First-principles data

## hydroxylated (101) face of α-cristobalite SiO2 with 4.9 OH nm⁻² present as single silanols, band of the rock of CH3 bonded to C (mixed with the C-C stretch of CH2 bonded to C and Si; wag of CH2 bonded to C and Si; one mode per cell) at the reacting site after the step O-H* + Si(nPr)Cl3 → O-Si(nPr)Cl2* + HCl, 1.6 nm² cell
r2SCAN+rVV10 results
remark: not checked against measurements; the product may have lower forms
IIR per cell (E ⊥ surface): 0.5 km/mol